First-principles data

compound  system  theory  remark  transition-state energy relative to the gas-phase reactant [eV]
reaction Ni(CH2CHCH2)(Cp)* → Ni(CH2CHCH)(Cp)* + H* on Si-terminated NiSi2(111) precovered with 5.2 I per nm²  supercell area of 1.15 nm²  RPBE//rev-vdW-DF2  the barrier may be too high, as the path starts above the reactants' lowest state; the barrier may be too low, as DFT didn't follow the whole path; any barrier to entering the layer is left out  1.90
dissociation of adsorbed CH3CH2OH into adsorbed CH2CH2OH and H on the Rh(111) surface precovered with 1.9 MeCp ligands per nm²  supercell area of 1.57 nm²  RPBE//rev-vdW-DF2  any barrier to entering the layer is left out  1.35